DFT results

1. fluorinated wurtzite ZnO(10-10), with 11.9 F per nm², ligand transfer F* + SiFCl3 → Cl* + SiF2Cl2, which hands Cl to a top Zn atom (originally bonded to 4 F and 1 O), 1.34 nm² cell: r2SCAN+rVV10 (remark: the surface is metastable, as it has a lower form) Cl-Zn distance of the newly formed bond in the product 2.29 Å